PET-OMAD-S+D3(BJ) (machine-learned potential) predicts that AlBAs2 (space group P-4m2) (-0.5% biaxial strain in the (001) plane) has a κl,avg (300 K) of 77.99 W m⁻¹ K⁻¹, a phonon thermal conductivity perpendicular to the c-axis at 300 K of 85.95 W m⁻¹ K⁻¹, a κph ∥ c at 300 K of 62.08 W m⁻¹ K⁻¹ and a mean κ_lat of the monoisotopic crystal at T = 300 K of 78.94 W m⁻¹ K⁻¹.